DFT results

When CuCrNb2 [Fm-3m, cubic] is calculated with PBEsol, the bulk modulus B is 203 GPa. We ran r2SCAN on Ba2SSe [R-3m, rhombohedral] and found that its bulk modulus B is 41 GPa. We ran PBEsol on CrNb2CN2 [Immm] and found that its bulk modulus B is 291 GPa. When CdPb3STe3 [Amm2, orthorhombic] is calculated with PET-OMAD-S (machine-learned potential), the bulk modulus B is 29 GPa.